We ran PBEsol on C_Si (q = 0) (site 4 of 5) in Ge2Si5C in P3m1, #156 (relative to the pure elements, supercell of 32 atoms) and found that its formation enthalpy is 1.16 eV.
We ran PBEsol on Vac_O (q = 0) (site 1 of 4) in Sr3Al2Hf3O12 in R3, #146 (relative to the pure elements, supercell of 40 atoms) and found that its formation enthalpy is 6.47 eV.
When Vac_Cu (q = 0) (next to 9 Al and 3 Mo) in NbMoCu2Al8 in P312, #149 (relative to the pure elements, supercell of 36 atoms) is calculated with r2SCAN, the formation enthalpy is 1.28 eV.
When Vac_Ge (q = 0) (site 2 of 3) in Ir5Ge7 in I4mm, #107 (36-atom supercell, Ge-rich conditions) is calculated with vdW-DF-cx (remark: doubtful: it includes the strain energy of another functional's geometry), the formation enthalpy is 2.33 eV.
When Vac_K (q = 0) in KHfO3 in C2/m, #12 (relative to the pure elements, supercell of 40 atoms) is calculated with r2SCAN+D3(BJ), the formation enthalpy is 3.75 eV.
We ran PET-OMat-S (machine-learned potential) on Va_Fe (q = 0) in TiVFeCo in F-43m, #216 (relative to the pure elements, supercell of 32 atoms) and found that its formation enthalpy is 1.29 eV.
When a neutral B vacancy in Zr4BN3 in Pm-3m (32-atom cell, from the pure elements) is calculated with HSE06 (remark: doubtful: it includes the strain energy of another functional's geometry), the formation enthalpy is 0.74 eV.
When Vac_P (q = 0) (site 2 of 2) in Al3PAsSb in P3m1, #156 (relative to the pure elements, supercell of 48 atoms) is calculated with PBEsol, the formation enthalpy is 3.59 eV.
We ran PBEsol on Vac_In (q = 0) (site 5 of 6) in In2NP in Cm, #8 (relative to the pure elements, supercell of 36 atoms) (remark: doubtful) and found that its formation enthalpy is 4.79 eV.
We ran r2SCAN on H_i (q = 0) in SrBeAsH in P3m1, #156 (relative to the pure elements, supercell of 36 atoms) and found that its formation enthalpy is 1.60 eV.
When Vac_Fe (q = 0) in MnFe2Co3Ni6 in P2/m, #10 (relative to the pure elements, supercell of 24 atoms) is calculated with SevenNet-0 (machine-learned potential), the formation enthalpy is 1.22 eV.
When Vac_Co (q = 0) (site 2 of 4) in TiNb3Co8 in P3m1, #156 (relative to the pure elements, supercell of 36 atoms) is calculated with r2SCAN (remark: doubtful), the formation enthalpy is 2.02 eV.
We ran r2SCAN on a neutral Al-on-Ru antisite (8-fold site) in Ru3PtAl4 in R-3m (32-atom cell, from the pure elements) and found that its formation enthalpy is 0.80 eV.
When Vac_Au (q = 0) (site 3 of 3) in Hf3Au5 in P4/mmm, #123 (32-atom supercell, Au-rich conditions) is calculated with r2SCAN-L (remark: doubtful: it includes the strain energy of another functional's geometry), the formation enthalpy is 1.34 eV.
When Ti_Pt (q = 0) (site 2 of 2) in TiPt3Se8 in P-3m1, #164 (relative to the pure elements, supercell of 36 atoms) is calculated with r2SCAN+D3(BJ), the formation enthalpy is -1.86 eV.
When Vac_Mg (q = 0) (site 1 of 2) in Mg2CdZnO4 in P4/mmm, #123 (relative to the pure elements, supercell of 32 atoms) is calculated with PBEsol, the formation enthalpy is 7.20 eV.
We ran HSE06 on Nb_Ge (q = 0) (next to 3 Nb and 6 Pd) in NbPdGe in P-62m, #189 (relative to the pure elements, supercell of 27 atoms) (remark: doubtful: it includes the strain energy of another functional's geometry) and found that its formation enthalpy is 2.50 eV.
When a neutral As interstitial in SrAs in Immm (32-atom cell, Sr-rich) is calculated with TPSS (remark: doubtful: it includes the strain energy of another functional's geometry), the formation enthalpy is 2.05 eV.
When Vac_In (q = 0) in Ni8In2Bi in P4/mmm, #123 (relative to the pure elements, supercell of 44 atoms) is calculated with BEEF-vdW (remark: doubtful: it includes the strain energy of another functional's geometry), the formation enthalpy is 1.88 eV.
We ran LDA on Vac_In (q = 0) (site 1 of 2) in Mg7In4Sn in P-3m1, #164 (relative to the pure elements, supercell of 48 atoms) (remark: doubtful: it includes the strain energy of another functional's geometry) and found that its formation enthalpy is 1.19 eV.
We ran vdW-DF2 on a neutral Cu-on-Pt antisite in RuPt2CuAl2 in P-4m2 (24-atom cell, from the pure elements) (remark: doubtful: it includes the strain energy of another functional's geometry) and found that its formation enthalpy is 1.01 eV.
We ran PBEsol on a neutral Zr-on-Rh antisite (site 3 of 3) in La2ZrRh4Sb3 in P-4m2 (30-atom cell, from the pure elements) and found that its formation enthalpy is 3.03 eV.
We ran AM05 on a neutral P-on-Pd antisite in BaPdCu5P2 in P4/mmm (36-atom cell, from the pure elements) (remark: doubtful: it includes the strain energy of another functional's geometry) and found that its formation enthalpy is -0.37 eV.
When I_Cl (q = 0) in Cs2PdI2Cl4 in I4/mmm, #139 (relative to the pure elements, supercell of 36 atoms) is calculated with r2SCAN+SOC (remark: doubtful: it includes the strain energy of another functional's geometry), the formation enthalpy is 0.80 eV.